DFT results

At the hybrid DFT (HSE06) level, K8As2Te (Immm) shows a theoretical energy band gap of 1.12 eV.
According to DFT (r2SCAN), tetragonal Ca2NiZn3Ge4 (P-4m2) has a theoretical energy band gap of 0.00 eV.
At the hybrid DFT (HSE06) level, cubic Th6IrCl15 (Im-3m) shows a theoretical energy band gap of 1.74 eV.
According to hybrid DFT (HSE06), Ba3Mn2WO9 (P-3m1) has a theoretical energy band gap of 0.00 eV.
At the hybrid DFT (HSE06) level, triclinic C4H14N2O16Se6Zn2 (P-1) shows a theoretical energy band gap of 5.21 eV.
At the hybrid DFT (HSE06) level, cubic ScMgPdAl (F-43m) shows a theoretical energy band gap of 0.00 eV.
According to hybrid DFT (HSE06), cubic Rb4LiMn3F12 (Im-3m) has a theoretical energy band gap of 0.00 eV.
According to hybrid DFT (HSE06), RbAg2FeF8 (P-1) has a theoretical energy band gap of 2.73 eV.
At the hybrid DFT (HSE06) level, monoclinic Bi3FeMo2O12 shows a theoretical energy band gap of 3.56 eV.
According to hybrid DFT (HSE06), tetragonal K3Cd2Cl2F5 (I4/mmm) has a theoretical energy band gap of 5.29 eV.
At the hybrid DFT (HSE06) level, monoclinic K2Mg2Nb4O13 (C2/m) shows a theoretical energy band gap of 4.48 eV.
At the r2SCAN+rVV10 level, monoclinic Rb3NpV2Se6 (C2/m) shows a theoretical energy band gap of 0.00 eV.
According to DFT (r2SCAN), PbAs2O6 (P63/mcm) has a theoretical energy band gap of 3.12 eV.
At the GW (G0W0@r2SCAN) level, monoclinic Sr2PdHfO6 (P21/c) shows a theoretical energy band gap of 3.20 eV.
At the hybrid DFT (HSE06) level, Er2Zn(SO4)2(TeO3)2 (P-1) (remark: 4f levels left out) shows a theoretical energy band gap of 5.83 eV.
At the hybrid DFT (HSE06) level, trigonal CoMnWO6 (P-31c) shows a theoretical energy band gap of 2.79 eV.